Calculated properties

Crystal, Symmetry, Functional, Result
Y3IrPd2Sn3, P-62m, DFT (r2SCAN), mean interband ε2 from 800 to 2500 nm 14
Y4ZnAl12, Im-3m, DFT (r2SCAN), mean Bader charge (Y) 1.38 e; mean Bader charge (Zn) -1.23 e; mean Bader charge (Al) -0.36 e
Cs2PaNpS4, P2/m, r2SCAN+rVV10, formation energy -1.82 eV per atom
CaPdPtSi2, I-4m2, DFT (r2SCAN), nearest neighbours (Si–Si) 2.41 Å; nearest neighbours (Pd–Si) 2.45 Å; nearest neighbours (Pt–Si) 2.45 Å; nearest neighbours (Ca–Si) 3.20 Å
LaNi3Pt2, P6/mmm, DFT (r2SCAN), interband ε2 (3 eV) 12; interband ε2 (5 eV) 7.0
Zr2Co2Ga, Immm, DFT (r2SCAN), permittivity at 633 nm (ε1) -0.21; permittivity at 633 nm (ε2) 20
CuSeO3 (copper selenite), P-1, DFT (r2SCAN), bulk modulus 25 GPa
Ba2CuF6, Cmce, DFT (r2SCAN), bulk over shear modulus 2.56; longitudinal sound speed 3.99 km/s; transverse sound speed 2.02 km/s; mean sound speed 2.27 km/s; Debye temperature 273 K; minimum lattice thermal conductivity 0.73 W/(m K)
La2Fe12P7, Pm, DFT (r2SCAN), magnetic moment 0.00 μB per atom
Rb5Pu3O12, P-62m, DFT (r2SCAN), calculated band gap with spin-orbit coupling 0.00 eV
CdRhF5, C2/c, r2SCAN shifted to the HSE06 gap, refractive index at long wavelengths 1.67; electronic permittivity 2.79; refractive index at 589 nm 1.70; birefringence at long wavelengths 0.043; birefringence at 589 nm 0.067; Abbe number 26
Mg2Nb2VO8, C2/c, r2SCAN+U, elastic constant (C44) 76.2 GPa; elastic constant (C55) 61.5 GPa; elastic constant (C66) 62.6 GPa; elastic constant (C15) -14.4 GPa; elastic constant (C25) -0.1 GPa; elastic constant (C35) -33.1 GPa
Y7Mg2Co2, Imm2, DFT (r2SCAN), calculated band gap 0.00 eV
Zr2MoO6, P-1, hybrid DFT (HSE06), calculated least direct gap 1.79 eV
SrMgGe3, Cmcm, DFT (r2SCAN), mean Bader basin volume (Sr) 19.7 Å³; mean Bader basin volume (Mg) 7.2 Å³; mean Bader basin volume (Ge) 30.1 Å³
Cu4AlS4, I-42m, DFT (r2SCAN), "electrons per atom (filled shells, Cu 3d) 9.7; band centre from the Fermi level (filled shells, Cu 3d) -2.25 eV; electrons per atom (filled shells, Al 3p) 1.9; electrons per atom (filled shells, S 3p) 4.9; band centre from the Fermi level (filled shells, S 3p) -4.08 eV"